- NaAg3HfS4 (P-43m): GW (G0W0 from r²SCAN) computed energy gap 2.5 eV
- tetragonal AgCuMgSe4Si (I-4): SCAN0 computed energy gap 2.8 eV